DFT-HSE06 run on ordered ZnS0.25Se0.5Te0.25 in #65 finished: theoretical band-gap energy = 0.0 eV
DFT-PBEsol run on Ba2CaWO6 in #87 (remark: doubtful: two programs disagree under PBEsol) finished: linear thermal expansion coefficient parallel to the c axis at 300 K = -2.417 10⁻⁶/K
optB88-vdW run on TaAs in #109, pressurized to 8 GPa finished: cell volume per atom = 17 Å³/atom
HSE06+D3(BJ) run on ZrTeSe2S2 in #2 finished: theoretical band-gap energy = 1.1 eV
SevenNet-l3i5 (machine-learned potential) run on Li5HBr3F in #8 (remark: without LO-TO splitting) finished: highest optical phonon frequency at Γ = 1003 1/cm
DFT-HSE06 run on BaTlS6I in #187 (remark: without LO-TO splitting) finished: highest optical phonon frequency at Γ = 668 1/cm
SevenNet-l3i5 (machine-learned potential) run on PdAuIn2 in #123, pressurized to 5 GPa (remark: doubtful: it relaxed to a cell whose proportions differ from the given one's by over 8%; without LO-TO splitting) finished: highest optical phonon frequency at Γ = 138 1/cm
DFT-r2SCAN run on Ag4SnBi in #123 finished: cell volume per atom = 21 Å³/atom
DFT-PBEsol run on Ca2Al4Se3S5 in P1 finished: ω_max(Γ) of the simulation cell = 491.5 1/cm, formation energy referenced to the Cccm phases of CaAl2Se4 and CaAl2S4 = 8.839 meV atom⁻¹
DFT-r2SCAN run on In6N4PAs in #156 (remark: without LO-TO splitting) finished: highest optical phonon frequency at Γ = 547 1/cm
DFT-r2SCAN run on PtRh3 in #25, keeping the PtAu3 lattice finished: N(E) within ~0.2 eV of EF = 2.372 states/eV per atom, mean magnitude of the group velocity on the Fermi surface = 2.524 10⁵ m/s, polarization-averaged intraband plasma energy = 6.207 eV, mean ρ0 × λ over crystal directions = 4.480 10⁻¹⁶ Ω m²
SevenNet-l3i5 (machine-learned potential) run on La2SbTe in #166 finished: isotropic shear modulus μ (Hill approximation) = 20.68 GPa, Young's modulus E in the Hill approximation = 54.52 GPa, elastic tensor component C11 = 77.28 GPa, elastic tensor component C12 = 29.92 GPa, elastic tensor component C13 = 43.21 GPa, elastic tensor component C33 = 62.73 GPa
DFT-r2SCAN run on AgCuSn in I4mm finished: heat of formation = 0.2 eV/atom
r2SCAN+D3(BJ) run on ordered InSi0.5Ge0.5S3 in #8 finished: me* = 0.40 m0
DFT-PBEsol run on CsBeP in #129 finished: elastic tensor component C13 = 3.92 GPa, elastic tensor component C33 = 2.95 GPa, elastic tensor component C44 = 4.99 GPa, νH = 0.120, vL (polycrystal) = 2.548 km s⁻¹, polycrystalline transverse sound velocity = 1.674 km s⁻¹
DFT-HSE06 run on ordered Zr0.5Ti0.5N in #123 finished: N(E) within ~0.2 eV of EF = 0.342 states/eV per atom, mean magnitude of the group velocity on the Fermi surface = 8.639 10⁵ m/s
DFT-r2SCAN run on Nb4AuGaC2 in #187 finished: cell volume per atom = 15 Å³/atom
HLE17 run on Y3Co2Ga in #123, ε_biax = -1.5% in the (001) plane (remark: doubtful) finished: total magnetic moment per atom = 0.2 μB per atom
DFT (LDA) run on Ca3Sb2S4Te2 in #166 finished: heat of formation = -1.4 eV/atom
DFT-HSE06 run on Hf3Sn in #221, keeping the Ti3Sn lattice (remark: without LO-TO splitting) finished: highest optical phonon frequency at Γ = 221 1/cm
BEEF-vdW run on Cd3Sb2S4Te2 in #166 finished: heat of formation = -0.4 eV/atom
DFT-PBEsol run on HfNb2VN4 in #156 finished: bulk modulus B0 = 318 GPa
optB88-vdW run on CuNiAgIn2 in Cm finished: theoretical band-gap energy = 0.0 eV
DFT (LDA) run on TaNi6Ga in P4/mmm finished: N(E) within ~0.2 eV of EF = 0.207 states/eV per atom
rVV10 run on InAl3Se4 in P63mc finished: cell volume per atom = 27 Å³/atom
DFT (LDA) run on NiCu4 in I4/m finished: cell volume per atom = 11 Å³/atom
DFT-r2SCAN run on Mo2Co3Pt in P-6m2 finished: theoretical density = 11.73 g/cm^3, nearest-neighbor distance averaged over all atoms = 2.622 Å, unit cell dimension a = 2.685 Å, cell parameter along the c axis = 12.77 Å, average of the 12 shortest interatomic distances from the Pt site = 2.674 Å
DFT-PBEsol run on TlSbF4 in #5, keeping the TlAsF4 lattice (remark: without LO-TO splitting) finished: highest optical phonon frequency at Γ = 479 1/cm
DFT (LDA) run on CdBiP in #24 finished: N(E) within ~0.2 eV of EF = 0.033 states/eV per atom
DFT-PBEsol run on ordered Sn0.2Ge0.8S0.4Te0.6 in #8 finished: theoretical band-gap energy = 0.3 eV
DFT-r2SCAN run on Zr2NiSi in P21/m finished: lowest q = 0 optical phonon frequency ν_opt (minus sign if imaginary) = 108.5 1/cm
HSEsol run on Au3Pd2In in #187 finished: N(E) within ~0.2 eV of EF = 0.271 states/eV per atom